We ran revTPSS on Mn2STe (#160) and found that its magnetization M is 2.46 Bohr magnetons per atom. When NiIn4 (I4/mmm) is calculated with SevenNet-l3i5 (machine-learned potential) (remark: without LO-TO splitting), the maximum zone-center phonon frequency (no LO-TO splitting) is 127 cm⁻¹. We ran MACE-MPA-0 (machine-learned potential) on barium strontium zirconium oxide (BaSrZr2O6) (#121) (remark: without LO-TO splitting) and found that its maximum zone-center phonon frequency (no LO-TO splitting) is 745 cm⁻¹. We ran LDA on a sheet of As2Se3 (-0.8% uniaxial strain along a shortest lattice vector) and found that its E_vac − E_CBM is 4.07 eV. When Nb3Hf3C2N4 (#8) is calculated with PBEsol, the cell volume per atom is 11.1 Å³/atom. When W2GeSi3 (Pm) (-3% uniaxial strain along [001]) is calculated with PBEsol, the electronic DOS in a window of about ±0.4 eV centered on the Fermi energy is 0.158 states/eV per atom, the strain energy is 19.31 meV/atom and the σ_uniaxial (tensile > 0) is -15.52 GPa. When ScV3As5 (P-62m) (at 4 GPa) is calculated with PBEsol, the magnetization M is 0.25 Bohr magnetons per atom. We ran PBE on barium zirconium palladium oxide (Ba2Zr2Pd3O8) (#139) (remark: doubtful: it includes the strain energy of another functional's geometry) and found that its formation energy is -1.59 eV per atom.